Na3IrB (P4/nmm, #129) | r²SCAN | formation energy: -0.15 eV per atom
V2MnFe6Al3 (Immm, #71) | r²SCAN | formation energy: -0.17 eV per atom
Ti4NbN5 (C2/m, #12) | r²SCAN | formation energy: -1.79 eV per atom
Fe2Co2NiAl (P-3m1) | r²SCAN | formation energy: -0.30 eV per atom
Ba4LaO4 (I4/m, #87) | r²SCAN | formation energy: -2.43 eV per atom
Li3Ir3In2 (P-4m2, #115) | r2SCAN+rVV10 | formation energy: -0.19 eV per atom
SnGeSeS (Pmc21, #26) | r2SCAN+rVV10 | formation energy: -0.37 eV per atom
HfPo2O6 (Immm, #71) | HSE | formation energy: -1.72 eV per atom
MgAs2Te2Se2 (R-3m, #166) | r2SCAN+rVV10 | formation energy: -0.42 eV per atom
CdBe2Te3 (P42/mnm, #136) | r2SCAN+rVV10 | formation energy: -0.40 eV per atom
Sr2RhVO6 (I4/m) | r²SCAN | formation energy: -2.52 eV per atom
PbB6 (Pm-3m) | r²SCAN | formation energy: 0.09 eV per atom
HgSnSe3 (C222, #21) | r2SCAN+rVV10 | formation energy: -0.32 eV per atom
LiScTiB6 (P6mm, #183) | r²SCAN | formation energy: -0.66 eV per atom
CaAl2Ge2As2 (R-3m, #166) | r2SCAN+rVV10 | formation energy: -0.62 eV per atom
La2OTe4 (Amm2, #38) | vdW-DF3-opt2 | formation energy: -1.69 eV per atom
molybdic oxide (Pna21, #33) | r2SCAN+U | formation energy: -1.90 eV per atom [experimental value: MoO3 (orthorhombic MoO3 type, Pnma): formation enthalpy -180.3 kcal/mol, or -1.955 eV/atom (298 K)]
Sr2HgTaO6 (P-1, #2) | r2SCAN+D3 | formation energy: -2.50 eV per atom
Li2Ge4S9 (Imm2, #44) | r2SCAN+D4 | formation energy: -0.63 eV per atom
Ti4Sb2O (I4/mmm, #139) | r²SCAN | formation energy: -1.12 eV per atom
MgZnGe2As4 (I-4, #82) | r2SCAN+rVV10 | formation energy: -0.27 eV per atom
CaAu2Ga8 (I4/mmm) | GGA-PBEsol | formation energy: -0.31 eV per atom
Pr2CuSn4 (Pnma, #62) | GGA-PBEsol | formation energy: -0.63 eV per atom
Zr2MoN4 (Pnma, #62) | HSE | formation energy: -1.12 eV per atom